When CaGeVO$_{5}$ (C2/c, #15) is calculated with r²SCAN+U, the gap slope with pressure is -15.4 meV/GPa, the calculated gap slope with log volume is 1.89 eV, the calculated least direct gap slope with log volume is 1.86 eV, the log moment slope with log volume is 0.27 and the hydrostatic bulk modulus is 123 GPa. We ran r²SCAN+rVV10 on Ba(IO$_{3}$)F (P2$_{1}$/c, #14) and found that its electrons per atom (filled shells, Ba 5p) is 5.9, its band centre from the valence band top (filled shells, Ba 5p) is -9.43 eV, its electrons per atom (filled shells, I 5p) is 2.3, its band centre from the valence band top (filled shells, I 5p) is -4.66 eV, its electrons per atom (filled shells, O 2p) is 5.0 and its band centre from the valence band top (filled shells, O 2p) is -1.81 eV. We ran r²SCAN+rVV10 on C$_{24}$H$_{38}$Br$_{2}$NiO$_{2}$P$_{2}$ (P-1, #2) and found that its mean Bader charge (Ni) is 0.44 e, its mean Bader charge (H) is 0.03 e, its mean Bader charge (C) is -0.06 e, its mean Bader charge (P) is 1.87 e, its mean Bader charge (O) is -1.38 e and its mean Bader charge (Br) is -0.50 e. We ran r²SCAN+rVV10 on C$_{13}$H$_{17}$N$_{3}$OS (P-1, #2) and found that its energy of formation is -0.10 eV per atom. When Sc$_{3}$Co$_{2}$Ru (P4/mmm, #123) is calculated with r2SCAN (remark: metallic, and in good metals electrons carry most of the heat), the bulk over shear modulus is 1.75, the longitudinal sound speed is 5.65 km/s, the transverse sound speed is 3.22 km/s, the mean sound speed is 3.58 km/s, the Debye temperature is 425 K and the minimum lattice thermal conductivity is 1.1 W/(m K). When HfVNi$_{2}$Cu$_{2}$Al$_{2}$ (P-4m2, #115) is calculated with r2SCAN, the resistivity times mean free path along worst axis is 28.6 ×10⁻¹⁶ Ω m². When TlOCl (thallium oxychloride) (Pmmn, #59) is calculated with r²SCAN+rVV10 shifted to the HSE06 gap, the refractive index at long wavelengths is 2.14, the electronic permittivity is 4.59, the refractive index at 589 nm is 2.31, the birefringence at long wavelengths is 0.064, the birefringence at 589 nm is 0.067 and the onset of direct absorption at 1 per μm is 2.51 eV. We ran r2SCAN on YPdAl$_{11}$ (C2/m, #12) and found that its nearest neighbours (Al–Al) is 2.59 Å, its nearest neighbours (Pd–Al) is 2.59 Å and its nearest neighbours (Y–Al) is 3.27 Å. When Ca$_{6}$N$_{3}$H$_{2}$Br (P-3m1, #164) is calculated with r2SCAN, the mean Bader basin volume (Ca) is 13.7 Å³, the mean Bader basin volume (N) is 20.8 Å³, the mean Bader basin volume (H) is 16.2 Å³ and the mean Bader basin volume (Br) is 31.7 Å³. When LaNiPoO6 (C2) is calculated with r²SCAN+U, the electron density of states mass is 3.6 m_e, the effective density of conduction states at 300 K is 1.7e+20 per cm³, the distance to the next conduction band of its spin is 0.97 eV, the distance to the conduction bottom of the other spin is 0.65 eV, the hole mass is 4.4 m_e and the hole density of states mass is 3.5 m_e. We ran r2SCAN on CrRuGa (I4mm, #107) and found that its unscreened plasma energy of free electrons is 3.68 eV, its lowest plasmon is 20.12 eV, its sunlight absorbed by an opaque piece is 46 %, its daylight through a 10 nm film is 16 % and its mean interband ε2 from 800 to 2500 nm is 22. When BaSrGeO$_{4}$ (P2$_{1}$/m, #11) is calculated with r2SCAN, the elastic constant (C11) is 102 GPa, the elastic constant (C12) is 30.9 GPa, the elastic constant (C13) is 55.0 GPa, the elastic constant (C22) is 77.6 GPa, the elastic constant (C23) is 38.3 GPa and the elastic constant (C33) is 139 GPa.